r2SCAN meta-GGA gives BaMn$_2$Sn$_2$ [I4/mmm] a one-dimensional rms displacement of Ba atoms at 298 K of 0.099 Å, a one-dimensional rms displacement of Mn atoms at 298 K of 0.112 Å and a one-dimensional rms displacement of Sn atoms at 298 K of 0.102 Å. r2SCAN meta-GGA gives SrZrSi$_2$O$_7$ [P2$_1$/c] a one-dimensional rms displacement of Sr atoms at 298 K of 0.092 Å, a one-dimensional rms displacement of Zr atoms at 298 K of 0.064 Å, a one-dimensional rms displacement of Si atoms at 298 K of 0.068 Å and a one-dimensional rms displacement of O atoms at 298 K of 0.092 Å.